Calculated properties

| Crystal | Symmetry | Case | measured | Functional | Remark | Result |
|---|---|---|---|---|---|---|
| K3ReC4N4O2 | P-1, no. 2 | C-site Ga (site 1 of 2), 1 in every 8 substituted | - | PBEsol+SOC | - | net spin moment of the cell 0.997 μB; largest spin moment on one atom 0.550 μB; largest orbital moment on one atom, in size 0.007 μB |
| indium digermanate | Fd-3m, no. 227 | Ge-site Ru, 1 in every 8 substituted | undoped In2Ge2O7 (C2/m): band gap = 4.43 eV | DD-r²SCANH | - | computed widest gap near the Fermi level 3.041 eV; computed gap between filled and empty levels 3.041 eV; net spin moment of the cell 2 μB |
| PtPd2Ni9 | P4/mmm, no. 123 | Pt-site Zn, 1 in every 4 substituted | - | r²SCAN+rVV10 | doubtful: it includes the strain energy of another functional's geometry | substitution energy -0.11 eV |
| YFeF6 | Fm-3m, no. 225 | - | - | hybrid DFT (HSE06) | doubtful | hole mass (harmonic mean over directions) 1.190 m_e |
| Ag4Al3 | Cm | (010) surface, 7.4 Å film | - | HISS | - | density of states within about 0.2 eV of the Fermi level 0.247 states/eV per atom |
| stibnite Sb2S3 | Pnma | W substituting for Sb (5-fold site), 1 in 16 | undoped Sb2S3 (stibnite, Pnma): band gap = 1.72 eV | DFT-LDA | - | computed widest gap near the Fermi level 0.624 eV; computed gap between filled and empty levels 0.000 eV |
| Ga3Al3Sb2PAs3 | Cm, no. 8 | (010) slab, film thickness 6.1 Å | - | hybrid DFT (HSE06) | - | surface energy 0.70 J/m2 |
| CoFe | Pm-3m | (110) surface, 7.9 Å film | bulk CoFe (phase not stated): band gap = 0 eV (metallic, no gap) | DFT (r2SCAN) | - | computed band gap 0.00 eV |
| NbPd2 | I4/mmm, no. 139 | (110) slab, film thickness 11.8 Å | - | DFT (PBEsol) | - | density of states within about 0.2 eV of the Fermi level 0.763 states/eV per atom |
| Ba2Pt4InSn | P-3m1, no. 164 | - | - | DFT (r2SCAN) | - | energy of formation -0.79 eV/atom |
| ScRhGa5 | P4/mmm | Pd substituting for Rh, 1 in 4 | - | r²SCAN+rVV10 | - | density of states within about 0.4 eV of the Fermi level 0.272 states/eV per atom |
| PdSn | P63/mmc | - | PdSn (B31, Pnma): band gap = 0 eV (a metal, no gap) | optB88-vdW | - | computed band gap 0.00 eV |
| Ta2Se | P4/nmm, no. 129 | Ta-site Ru (13-fold site), 1 in every 16 substituted | - | SevenNet-0 (machine-learned potential) | doubtful: it includes the strain energy of another functional's geometry | substitution energy -0.04 eV |
| Ru5Sn7 | I4mm, no. 107 | - | - | DFT (PBEsol) | - | bulk modulus 146 GPa |
| Ba2Ag2SeTeF2 | P4mm, no. 99 | - | - | r²SCAN0 | - | computed widest gap near the Fermi level 3.217 eV; computed gap between filled and empty levels 3.217 eV |
| SrPd3P | Pm, no. 6 | P-site Se, 1 in every 6 substituted | - | DFT (r2SCAN) | - | density of states within about 0.4 eV of the Fermi level 0.313 states/eV per atom |
| LaCoIr | Imma | - | - | DFT-LDA | - | computed band gap 0.00 eV |
| In2PAs | Cm, no. 8 | (010) slab, film thickness 4.2 Å | - | hybrid DFT (HSE06) | - | ionization energy 5.65 eV |
| Sc2Cu2In | P4/mbm, no. 127 | (100) slab, film thickness 7.1 Å | - | r²SCAN+D3(BJ)+SOC | - | work function 3.55 eV |
| Y2IrAuC | P4/mmm | - | - | HISS | - | bulk modulus 134 GPa |
| Mg2LaSi2 | P4/mmm, no. 123 | neutral antisite Si on the Mg sublattice, 40-atom cell, chemical potentials of the pure elements | - | MACE-MPA-0 (machine-learned potential) | - | defect formation energy 0.77 eV |
| TaNb4VN6 | R3 | neutral Ta vacancy, 48-atom cell, from the pure elements | - | r²SCAN+SOC | - | defect formation energy 2.61 eV |
| Zn4P2BrCl | I-4, no. 82 | - | - | PBEsol+D3(BJ) | - | hole mass (harmonic mean over directions) 0.709 m_e; energy of mixing from Zn2PBr and Zn2PCl in the I-42d structure 2.837 meV/atom |
| Hf2NbSnS8 | P2/m | P substituting for S (next to 1 Hf and 2 Sn), 1 in 16 | - | HSE06+D3(BJ) | - | density of states within about 0.4 eV of the Fermi level 0.134 states/eV per atom |